DFT results

With HSE06, we obtain for tetragonal Pd5SnAs (P4/mmm) a density of states within about 0.2 eV of the Fermi energy of 0.380 states/eV per atom.